1. Ni/Ni(111), single adatom at an A-type step: transition-state theory on r2SCAN+rVV10 with RPBE's prefactor (remark: this method missed its lab check on barriers) rate per path of descending the step by a hop (25 °C) 1200 s⁻¹, rate per path of descending the step by a hop (100 °C) 88000 s⁻¹, rate per path of descending the step by a hop (250 °C) 1.2e+07 s⁻¹, rate per path of descending the step by a hop (400 °C) 1.9e+08 s⁻¹